Task: estimate the PBEsol ΔSCF on r²SCAN geometries result for a complex of C at the O position and the O vacancy in alpha-Al₂O₃ (R-3c, #167) (charge +2, atom: O with 1 C at 1.75 Å and 4 Al at 1.85 to 2.24 Å, 1.7 Å from the defect) (remark: such values missed their lab check; less sure, as charge may have moved towards the hole).
Answer: O 1s core-level binding energy shift from the defect-free crystal 1.82 eV

Q: What does r²SCAN ΔSCF give for Zn at the Zr position in baddeleyite (ZrO₂) (charge -2, atom: O with 2 Zr at 1.99 to 2.01 Å and 1 Zn at 2.20 Å, 2.2 Å from the defect) (remark: such values missed their lab check)?
A: The O 1s core-level shift relative to the same site in the perfect crystal is -0.77 eV, the O 1s core-level shift with respect to the site-averaged pristine bulk value is -0.99 eV, the initial-state contribution to the O 1s core-level shift relative to the same site in the perfect crystal is -0.70 eV and the final-state contribution to the O 1s core-level shift relative to the same site in the perfect crystal is -0.07 eV.

Q: What does r²SCAN ΔSCF give for an O atom (neighbours Ga at 1.87 Å (which has 4 O), In at 2.07 Å (5 O), In at 2.13 Å (4 O); 3.26 Å from the defect) at an O vacancy (charge 0; the missing O was bonded to 2 In and 1 Ga; nearest metals In at 1.9 Å, In at 1.9 Å, Ga at 3.0 Å, In at 3.1 Å and Ga at 3.5 Å) in amorphous InGaZnO₄ (a-InGaZnO₄) (remark: not checked against measurements; a learned potential made the glass)?
A: The O 1s core-level binding energy shift relative to the O average in the defect-free film is -0.44 eV.

Q: What does RPBE ΔSCF on r²SCAN+rVV10 geometries give for an O atom (bonded to C, and to Rh of the surface) of intact adsorbed HCOOH on uncovered (111) face of rhodium (coverage = 1.01/nm2) (remark: not checked against measurements; at best metastable, as a reacted form is lower)?
A: The O 1s core-level shift (CLS) from O bound to C in gas-phase HCOOH after conversion to the vacuum scale by adding the adsorbate-free surface's work function is -1.67 eV.

Q: What does HSE06 ΔSCF on r²SCAN geometries give for a complex of Ge at the Ga position and the O self-interstitial in beta-Ga₂O₃ (charge +1, on the Ga site with 6 O at 1.94 to 2.08 Å and the O site with 3 Ga at 1.84 to 1.94 Å, atom: O with 1 O at 1.43 Å and 2 Ga at 1.87 to 1.93 Å, bonded to the defect's own O) (remark: such values missed their lab check)?
A: The O 1s core-level shift relative to the same site in the perfect crystal is 2.63 eV and the O 1s core-level shift with respect to the site-averaged pristine bulk value is 2.40 eV.

Task: estimate the r²SCAN ΔSCF on HSE06 geometries result for an O atom (bonded to 3 Al at 1.75 to 2.04 Å; 3.5 Å from the defect's centre; 3.3 Å into the amorphous Al2O3 from the interface) at interstitial H (charge -1; 2.0 Å into the amorphous Al2O3 from the interface) in a stack of a-ZrO₂/a-Al₂O₃ stack (remark: atoms' shifts narrowly missed their lab check; one small model of the interface; includes a wider rearrangement of the stack; includes this model's interface dipole).
Answer: O 1s binding energy shift relative to the average inside the defect-free amorphous ZrO₂ 0.52 eV

Q: What does LAK ΔSCF on r²SCAN geometries give for an O atom (neighbours Ga at 1.80 Å (which has 4 O), Ga at 1.82 Å (4 O), Zn at 1.96 Å (4 O)) in non-crystalline Ga-Zn oxide of metal composition Ga:Zn = 1:5 (sample 1, generated by quenching, no defect introduced) (remark: not checked against measurements; a learned potential made the glass)?
A: The O 1s core-level binding energy shift relative to the O average in the defect-free film is 0.51 eV.

Task: estimate the r²SCAN ΔSCF on HSE06 geometries result for an O atom (bonded to 1 H at 0.98 Å, 2 Al at 1.86 to 1.97 Å and 1 Zr at 2.69 Å; bonded to the added H; 1.2 Å into the amorphous Al2O3 from the interface) at interstitial H (charge +1; 1.5 Å into the amorphous Al2O3 from the interface) in a stack of (100)-oriented orthorhombic Hf₀.₅Zr₀.₅O₂ on amorphous Al₂O₃ (remark: atoms' shifts narrowly missed their lab check; one small model of the interface; the alloy is an ordered stand-in; includes this model's interface dipole).
Answer: core-level O 1s binding-energy shift (relative to the mean line inside the orthorhombic Hf0.5Zr0.5O2 without the defect) 2.77 eV

Q: What does LAK ΔSCF on r²SCAN geometries give for an O atom (of a hydroxyl; neighbours Zn at 2.04 Å (which has 4 O), In at 2.17 Å (4 O), In at 2.35 Å (6 O); H at 1.004 Å; 1.0 Å from the defect) at an O vacancy holding two H (charge +2; as one H on metal and a hydroxyl; the missing O was bonded to 2 In and 2 Zn; nearest metals Zn at 2.0 Å, In at 2.1 Å, In at 2.6 Å, Zn at 3.0 Å and Zn at 3.0 Å) in non-crystalline In-Zn oxide of metal composition In:Zn = 1:2 (remark: a learned potential made the glass; without the cell's charged background, about 0.2 eV higher per unit of positive charge)?
A: The O 1s core-level binding energy shift relative to the O average in the defect-free film is 1.74 eV.

Q: What does HSE06 ΔSCF on r²SCAN geometries give for an O atom (neighbours Ga at 1.86 Å (which has 4 O), Zn at 1.99 Å (4 O), In at 2.20 Å (6 O), In at 2.22 Å (5 O); 3.96 Å from the defect) at an O vacancy holding one H (charge +1; as H on metal; the missing O was bonded to 3 In and 1 Zn; nearest metals In at 2.0 Å, In at 2.2 Å, Zn at 2.2 Å, In at 2.7 Å and In at 3.5 Å) in a-In–Ga–Zn–O with cation ratio In:Ga:Zn = 5:1:3 (remark: not checked against measurements; a learned potential made the glass; without the cell's charged background, about 0.2 eV higher per unit of positive charge)?
A: The O 1s core-level binding energy shift relative to the O average in the defect-free film is 0.60 eV.

Task: estimate the r²SCAN ΔSCF on r²SCAN+rVV10 geometries result for an O atom (in C4H10AlO; bonded to C and Al, and to Si of the surface) of reacted AlMe2(OiPr) (split into C4H10AlO (on Si) and CH3 (on Si)) on clean Si(100)-p(2×2) surface with asymmetric dimers (coverage = 0.85/nm2) (remark: not checked against measurements; other products may be lower).
Answer: O 1s binding energy shift relative to O bonded to C and Al in gas-phase AlMe2(OiPr) 1.39 eV, initial-state part of the O 1s shift (relative to O bonded to C and Al in gaseous AlMe2(OiPr)) 3.56 eV and final-state (screening) part of the O 1s shift (relative to O bonded to C and Al in gaseous AlMe2(OiPr)) -2.17 eV

Q: What does r²SCAN ΔSCF give for an O atom (bonded to 3 Hf at 2.01 to 2.29 Å; 4.2 Å into the amorphous HfO2 from the electrode's outer plane) in a stack of amorphous HfO₂ capacitor with TiN(001) electrodes and 5.2 excess O atoms per nm² (remark: atoms' shifts narrowly missed their lab check; one small model of the interface; the stack has a lower, rebuilt form; the shift's zero is unsure by a few tenths of an eV)?
A: The ΔEB(O 1s) relative to the a-HfO₂ average taken 3–5.5 Å from the metal electrode is 0.31 eV.

Q: What does HSE06 ΔSCF on r²SCAN geometries give for an O atom (neighbours Ga at 1.83 Å (which has 3 O), Zn at 1.99 Å (5 O), Zn at 2.07 Å (4 O), Zn at 2.14 Å (5 O); 2.78 Å from the defect) at interstitial H (charge -1; as H on metal; nearest metals Ga at 1.6 Å, Zn at 2.6 Å, Zn at 2.9 Å, Zn at 3.0 Å and Zn at 3.0 Å) in a-In–Ga–Zn–O with cation ratio In:Ga:Zn = 1:1:4 (remark: not checked against measurements; a learned potential made the glass; usually not the lowest form at this charge; without the cell's charged background, about 0.2 eV higher per unit of positive charge)?
A: The O 1s core-level binding energy shift relative to the O average in the defect-free film is -0.33 eV.

Q: What does LAK ΔSCF on r²SCAN geometries give for an O atom (neighbours Ga at 1.84 Å (which has 4 O), Ga at 2.05 Å (5 O), Zn at 2.07 Å (5 O), In at 2.30 Å (4 O); 2.94 Å from the defect) at interstitial H (charge -1; as H on metal; nearest metals In at 1.7 Å, Ga at 2.9 Å, In at 3.0 Å, In at 3.4 Å and In at 3.4 Å) in a-In–Ga–Zn–O with cation ratio In:Ga:Zn = 3:1:2 (remark: not checked against measurements; a learned potential made the glass; usually not the lowest form at this charge; without the cell's charged background, about 0.2 eV higher per unit of positive charge)?
A: The O 1s core-level binding energy shift relative to the O average in the defect-free film is 0.15 eV.

Q: What does HSE06 ΔSCF on r²SCAN geometries give for an O atom (of a hydroxyl; neighbours Ga at 2.00 Å (which has 4 O), In at 2.05 Å (6 O); H at 0.979 Å; 0.98 Å from the defect) at interstitial H (charge -1; as a hydroxyl; nearest metals Ga at 2.5 Å, In at 2.6 Å, Ga at 2.7 Å, Ga at 3.0 Å and Ga at 3.1 Å) in non-crystalline In-Ga oxide of metal composition In:Ga = 1:5 (remark: a learned potential made the glass; metals trap two of the electrons, and in HSE06 such forms are almost never as stable as charge +1; without the cell's charged background, about 0.2 eV higher per unit of positive charge)?
A: The O 1s core-level binding energy shift relative to the O average in the defect-free film is 0.19 eV.

Task: estimate the LAK ΔSCF on r²SCAN geometries result for an O atom (neighbours Ga at 1.85 Å (which has 3 O), Zn at 1.99 Å (4 O), In at 2.17 Å (5 O); 2.41 Å from the defect) at an O vacancy (charge 0; the missing O was bonded to 1 In, 2 Ga and 1 Zn; nearest metals Ga at 1.7 Å, Ga at 1.7 Å, Zn at 1.8 Å, In at 2.7 Å and Ga at 3.2 Å) in a-In–Ga–Zn–O with cation ratio In:Ga:Zn = 1:3:6 (remark: not checked against measurements; a learned potential made the glass).
Answer: O 1s core-level binding energy shift relative to the O average in the defect-free film -0.03 eV

Q: What does r²SCAN ΔSCF give for an O atom (neighbours Ga at 1.86 Å (which has 5 O), In at 2.04 Å (5 O), In at 2.14 Å (6 O); H at 2.26 Å; 2.26 Å from the defect) at interstitial H (charge -1; as H on metal; nearest metals Ga at 1.5 Å, Ga at 2.1 Å, In at 2.8 Å, Ga at 2.8 Å and In at 2.9 Å) in non-crystalline In-Ga oxide of metal composition In:Ga = 1:2 (remark: not checked against measurements; a learned potential made the glass; usually not the lowest form at this charge; without the cell's charged background, about 0.2 eV higher per unit of positive charge)?
A: The O 1s core-level binding energy shift relative to the O average in the defect-free film is -0.35 eV.

Task: estimate the LAK ΔSCF on r²SCAN geometries result for an O atom (neighbours Ga at 1.86 Å (which has 5 O), In at 2.10 Å (5 O), In at 2.17 Å (6 O), Ga at 2.31 Å (5 O)) in amorphous In-Ga oxide (In:Ga = 1:1) (defect-free, quenched sample 2) (remark: not checked against measurements; a learned potential made the glass).
Answer: O 1s core-level binding energy shift relative to the O average in the defect-free film 0.02 eV

Q: What does r²SCAN ΔSCF give for an O atom (of a hydroxyl; neighbours Ga at 2.05 Å (which has 5 O), In at 2.28 Å (5 O), In at 2.34 Å (6 O); H at 0.991 Å; 0.99 Å from the defect) at interstitial H (charge +1; as a hydroxyl; nearest metals Ga at 2.4 Å, Zn at 2.6 Å, In at 2.6 Å, Ga at 2.7 Å and Zn at 2.9 Å) in amorphous In-Ga-Zn oxide (In:Ga:Zn = 1:3:2) (remark: a learned potential made the glass; without the cell's charged background, about 0.2 eV higher per unit of positive charge)?
A: The O 1s core-level binding energy shift relative to the O average in the defect-free film is 1.34 eV.

Q: What does RPBE ΔSCF on r²SCAN+rVV10 geometries give for an O atom (bonded to H and C, and to Al of the surface) of intact adsorbed CF3COOH on pristine NiAl (110) facet (coverage = 1.08/nm2) (remark: not checked against measurements)?
A: The ΔBE(O 1s) vs. O bonded to H and C in CF₃COOH(g), bare-surface work function added is -3.65 eV.

Task: estimate the r²SCAN ΔSCF on r²SCAN+rVV10 geometries result for an O atom (bonded to C and Al, and to Ti of the surface) of intact adsorbed AlMe2(OiPr) on bare, unpassivated (001) surface of the C54 polymorph of TiSi₂ (coverage = 0.64/nm2) (remark: not checked against measurements; the thin slab distorts; the surface is metastable, as it has a lower form; a bond of the surface opens).
Answer: core-level O 1s binding-energy shift (relative to O bonded to C and Al in gaseous AlMe2(OiPr), after adding the adsorbate-free surface's work function) -1.18 eV, initial-state part of the O 1s shift (relative to O bonded to C and Al in gaseous AlMe2(OiPr), after adding the adsorbate-free surface's work function) 1.30 eV and final-state (screening) part of the O 1s shift (relative to O bonded to C and Al in gaseous AlMe2(OiPr), after adding the adsorbate-free surface's work function) -2.48 eV

Q: What does PBEsol ΔSCF on HSE06 geometries give for an O atom (bonded to 2 Si at 1.60 to 1.73 Å with an angle of 159°; 3.3 Å from the defect's centre; at the Si/SiO2 interface at the channel's upper face) at interstitial H (charge -1; 0.4 Å into the Si from the Si/SiO2 interface at the channel's upper face) in a stack of HfO₂/SiO₂ bilayer on (001) silicon (remark: atoms' shifts narrowly missed their lab check; one small model of the interface)?
A: The O 1s binding energy shift with respect to the same atom without the defect is -1.16 eV, the O 1s core-level shift in the initial-state approximation, with respect to the same atom in the absence of the defect is -0.96 eV and the final-state contribution to the O 1s core-level shift relative to the same atom without the defect is -0.20 eV.

Q: What does PBEsol ΔSCF on HSE06 geometries give for an O atom (bonded to 3 Hf at 1.96 to 2.19 Å; 2.2 Å into the amorphous HfO2 from the interface) in a stack of HfO₂ film on the Si(001) substrate (remark: atoms' shifts narrowly missed their lab check; one small model of the interface)?
A: The O 1s chemical shift from the average binding energy in the bulk-like region of the amorphous HfO₂ is -0.26 eV, the O 1s binding energy shift without final-state screening, measured from the average line inside the amorphous HfO₂ is -0.23 eV and the final-state contribution to the O 1s core-level shift relative to the mean line inside the amorphous HfO₂ is -0.03 eV.

Task: estimate the LAK ΔSCF on r²SCAN geometries result for an O atom (of a hydroxyl; neighbours Ga at 1.97 Å (which has 5 O), Zn at 2.10 Å (4 O), Zn at 2.21 Å (4 O); H at 0.971 Å; 0.97 Å from the defect) at interstitial H (charge +1; as a hydroxyl; nearest metals Ga at 2.3 Å, Zn at 2.4 Å, Zn at 2.5 Å, Zn at 2.6 Å and In at 3.1 Å) in a-In–Ga–Zn–O with cation ratio In:Ga:Zn = 1:1:2 (remark: a learned potential made the glass; without the cell's charged background, about 0.2 eV higher per unit of positive charge).
Answer: O 1s core-level binding energy shift relative to the O average in the defect-free film 2.22 eV

Q: What does HSE06 ΔSCF give for an O atom (bonded to 1 H at 0.98 Å, 1 Ga at 1.91 Å and 1 Zn at 1.92 Å; bonded to the added H; 1.7 Å into the amorphous InGaZnO4 from the interface) at an O vacancy with added 2 H (charge +4; 1.8 Å into the amorphous InGaZnO4 from the interface) in a stack of amorphous Al2O3 on amorphous InGaZnO4 (remark: atoms' shifts narrowly missed their lab check; one small model of the interface; includes a wider rearrangement of the stack; atoms move off their sites; the passivant doesn't stay bonded at the defect; the defect has rebonded away from its first site)?
A: The O 1s binding energy shift with respect to the same atom without the defect is 3.46 eV.

Q: What does HSE06 ΔSCF on r²SCAN+rVV10 geometries give for an O atom (in ClMoO2; bonded to Mo, and to Al of the surface) of the adsorbed product of the step MoO2Cl2 → MoO2Cl* + Cl* on pristine AlN (10-10) facet (coverage = 1.08/nm2) (remark: not checked against measurements; the product may have lower forms)?
A: The O 1s binding energy minus that of O bonded to Mo in gaseous MoO₂Cl₂ is -2.81 eV.

Q: What does PBEsol ΔSCF on r²SCAN+rVV10 geometries give for an O atom (bonded to C, and to Ti of the surface) of intact adsorbed HCOOH on bare anatase TiO2(101) (coverage 0.86 per nm²) (remark: not checked against measurements)?
A: The O 1s binding energy minus that of O bonded to C in gaseous HCOOH is -0.70 eV.

Q: What does HSE06 ΔSCF give for an O atom (bonded to 2 Si at 1.62 to 1.63 Å with an angle of 139°; 3.2 Å from the defect's centre; 3.5 Å into the amorphous SiO2 from the interface) at interstitial C (charge -1; spin moment 1 μB; 4.5 Å into the amorphous SiO2 from the interface) in a stack of 4H-SiC(11-20)/SiO₂ interface structure (remark: atoms' shifts narrowly missed their lab check; one small model of the interface; the mean of any spin-split line)?
A: The O 1s binding energy shift with respect to the same atom without the defect is -0.31 eV.

Q: What does HSE06 ΔSCF on r²SCAN geometries give for an O atom (neighbours Ga at 1.87 Å (which has 4 O), In at 2.20 Å (5 O), In at 2.26 Å (3 O), In at 2.43 Å (6 O); 3.08 Å from the defect) at an O vacancy (charge 0; the missing O was bonded to 2 In and 1 Zn; nearest metals In at 1.3 Å, In at 2.2 Å, Zn at 2.8 Å, Ga at 3.2 Å and In at 3.5 Å) in a-In–Ga–Zn–O with cation ratio In:Ga:Zn = 3:1:1 (remark: not checked against measurements; a learned potential made the glass; includes a lasting rearrangement of the glass)?
A: The O 1s core-level binding energy shift relative to the O average in the defect-free film is 0.58 eV.

Q: What does HSE06 ΔSCF on r²SCAN geometries give for an O atom (neighbours Ga at 1.80 Å (which has 4 O), In at 2.14 Å (6 O), In at 2.15 Å (5 O)) in amorphous In-Ga-Zn oxide (In:Ga:Zn = 1:2:1) (defect-free, quenched sample 1) (remark: not checked against measurements; a learned potential made the glass)?
A: The O 1s core-level binding energy shift relative to the O average in the defect-free film is -0.40 eV.

Q: What does r²SCAN ΔSCF on r²SCAN+rVV10 geometries give for an O atom (in C4H10AlO; bonded to C and Al; accepting an H bond from O) of reacted AlMe2(OiPr) (split into C4H10AlO (on O) and CH3 (on Si)) on amorphous SiO₂ surface at a coverage of 4.1 OH per nm² (coverage = 0.69/nm2) (remark: not checked against measurements; one small patch, and a learned potential made the glass; the surface is metastable, as it has a lower form; other products may be lower)?
A: The O 1s binding energy shift relative to O bonded to C and Al in gas-phase AlMe2(OiPr) is 0.64 eV, the initial-state part of the O 1s shift (relative to O bonded to C and Al in gaseous AlMe2(OiPr)) is 1.37 eV and the final-state (screening) part of the O 1s shift (relative to O bonded to C and Al in gaseous AlMe2(OiPr)) is -0.73 eV.

Q: What does r²SCAN ΔSCF on HSE06 geometries give for an O atom (bonded to 1 H at 0.98 Å, 1 Ga at 1.86 Å and 1 In at 2.10 Å; bonded to the added H; 1.3 Å into the amorphous InGaZnO4 from the interface) at an O vacancy with added 2 H (charge +4; 0.8 Å into the amorphous SiO2 from the interface) in a stack of amorphous SiO2 on amorphous InGaZnO4 (remark: atoms' shifts narrowly missed their lab check; one small model of the interface; includes a wider rearrangement of the stack; the passivant doesn't stay bonded at the defect)?
A: The O 1s binding energy shift with respect to the same atom without the defect is 2.73 eV.